{"formula": "partially Cl-substituted Ge(111):H (one H per top Ge atom, 7.2 H nm⁻² exchanged for Cl)", "case": "1.25 nm^2 surface supercell", "xc": "r²SCAN+rVV10", "remark": "this method missed its lab check on level shifts", "ΔV_vac relative to the unmodified surface, referenced to the bulk-like potential in the slab interior [eV]": 1.70}